DFT results

According to r2SCAN meta-GGA, an ordered substitutional alloy with Sn occupying 1/16 of the Si sites in elemental silicon (Si) (space group Fd-3m) (Si<sub>15</sub>Sn (F-43m), uncharged cell, pure shear stress on (111) along [11-2], other stresses zero) has a strain normal to the plane (at 40.2% shear strain) of -1.6 % and a strain normal to the plane (at 42% shear strain) of -1.6 %.